formula, space group, case, theory, remark, result
BaCu4As2, R-3m, structure optimized with r2SCAN, LAK, -, ballistic conductance per unit area across the (0001) plane 0.172 ×10¹⁵ S/m²; ballistic conductance per unit area across the (10-10) plane 0.230 ×10¹⁵ S/m²; ballistic conductance per unit area across the (11-20) plane 0.227 ×10¹⁵ S/m²; ballistic conductance per unit area across the (10-11) plane 0.231 ×10¹⁵ S/m²
the reaction C2H6* → C2H5* + H* on N-terminated ε-TaN(10-11), -, -, RPBE//rev-vdW-DF2, -, "forward barrier Ea,fwd, referenced to the adsorbed reactant 0.42 eV; apparent activation barrier, referenced to the gas-phase reactant 0.40 eV"
the gas-phase dissociation NiCl2(OH2) → NiCl(OH2) + Cl, -, -, B2GP-PLYP-D3(BJ)//ωB97X-D3(BJ), not checked against measurements, BDE(0 K) 2.85 eV
"initially bare InP(110), after adsorbing 4.1 HF per nm²", -, 1.47 nm² cell, r2SCAN+rVV10, "a rebuilt layer, which a real surface needn't reach; this method missed its lab check on level shifts", highest occupied energy level in the top half of the slab with respect to vacuum -6.02 eV; LUMO level of the upper half of the slab relative to vacuum -4.15 eV
amorphous In-Ga-Zn oxide (In:Ga:Zn = 1:1:2), -, "O atom (bonded to 2 Ga and 1 Zn at 1.83 to 2.00 Å), defect-free, quenched sample 3", HSE06 on r2SCAN geometries, such values missed their lab check; a learned potential made the glass, ¹⁷O C_Q 6.23 MHz
bare Cu(111), -, "bis(ethylcyclopentadienyl)ruthenium adsorbed on a full inhibitor layer of acetylacetone (enol) (bound by Hacac → C5H7O2* + ½ H2; 2.7 per nm²), less one molecule per cell,, 1.48 nm² cell", rev-vdW-DF2//r2SCAN+rVV10, "not checked against measurements; the inhibitors move aside, over an unknown barrier", E_ads of the molecule (negative = bound) -0.78 eV
an isolated pair of neutral Ni and Mo atoms, -, "lowest electronic state found, relative to the separate atoms", scalar-relativistic r2SCAN, not checked against measurements, two-body interaction energy at 2 Å separation -1.033 eV; two-body interaction energy at 2.2 Å separation -1.380 eV
Pbca HfO2 with 6.25% Sn cation-site substitution and 1.56% uncompensated O-site vacancies, -, "zero pressure, one Hf30Sn2O63 SQS", LDA, not checked against measurements, energy relative to the polar orthorhombic Pca2_1 phase -13.4 meV per formula unit
amorphous InGaZnO4 (cooled at 270 K/ps), -, "O atom (bonded to 1 In, 1 Ga and 1 Zn; 2.83 Å from the defect) at interstitial H (charge -1; as H on metal; nearest metals Zn at 1.7 Å, In at 1.8 Å, Ga at 2.5 Å, Zn at 3.3 Å and Zn at 3.3 Å)", LAK on r2SCAN geometries, such values missed their lab check; a learned potential made the glass; usually not the lowest form at this charge, ¹⁷O C_Q 4.81 MHz
"vacancy-compensated Al-doped Pca2₁ Hf0.5Zr0.5O2, Al on 6.25% of cation sites and vacancies on 1.56% of O sites", -, "(111)-oriented film at +1% epitaxial strain, biaxial, one Hf15Zr15Al2O63 special quasirandom structure, uniform switching through the Pbcm phase, oxygen ions passing through the cation planes", PBEsol, the same calculation in r2SCAN+rVV10 missed its lab check; real films switch at far lower fields, "forward intrinsic coercive field (maximum-slope estimate from the switching path) 16.6 MV/cm; Ec (intrinsic, max. path slope, backward) 16.3 MV/cm"
alpha-Al2O3, -, point defect B(O), HSE06, -, "nearest-neighbour distance dNN of B (neighbour: Al), charge -2 1.90 angstrom; displacement of B from the lattice site in charge state -2 0.05 angstrom; nearest-neighbour distance dNN of B (neighbour: Al), charge -3 1.86 angstrom; displacement of B from the lattice site in charge state -3 0.02 angstrom"
amorphous In-Ga mixed oxide with a molar In-to-Ga ratio of 3:1, -, "O atom (bonded to 2 In and 1 Ga; 2.79 Å from the defect) at an O vacancy holding two H (charge 0; as two H on metals; the missing O was bonded to 1 In and 2 Ga; nearest metals Ga at 1.8 Å, In at 2.2 Å, Ga at 2.5 Å, Ga at 2.9 Å and Ga at 3.5 Å)", LAK on r2SCAN geometries, such values missed their lab check; a learned potential made the glass, ¹⁷O C_Q 2.51 MHz
H-terminated Ge(001)-(2×1) except at the reaction site, -, "reaction Cl* + H* → HCl(g) (recombinative desorption) with one atom from each of two neighbouring top atoms that aren't dimerised (GeH-Cl and GeH-H), surface cell area 2.56 nm²", r2SCAN+rVV10, -, transition-state interatomic distance of the Cl–H bond made in the reaction 1.46 angstrom; d(Ge–H) at the TS (bond cleaved) 1.94 angstrom; d(Ge–Cl) at the TS (bond cleaved) 2.85 angstrom; lower bound on the imaginary mode frequency at the first-order saddle point 421 cm-1
Ag monomer at a close-packed step on W(110), -, -, PBEsol, -, energy at the lower step edge relative to the terrace -0.398 eV
protonolysis reaction AlH(CH3)2(g) + CH3OH(g) → Al(CH3O)(CH3)2(g) + H2(g), -, -, ωB97M-V//ωB97X-D3(BJ), -, enthalpy of reaction at 298 K -132.1 kJ mol⁻¹; Gibbs free energy of reaction at 100 °C and 1 bar -117.0 kJ mol⁻¹; Gibbs free energy of reaction at 200 °C and 1 bar -112.9 kJ mol⁻¹; Gibbs free energy of reaction at 300 °C and 1 bar -109.1 kJ mol⁻¹; Gibbs free energy of reaction at 400 °C and 1 bar -105.5 kJ mol⁻¹
surface reaction SiH2N(CH3)2_ads → N(CH3)2_ads + SiH2_ads over Mo(321), -, -, rev-vdW-DF2, this method missed its lab check, "forward barrier Ea,fwd, referenced to the adsorbed reactant 0.35 eV"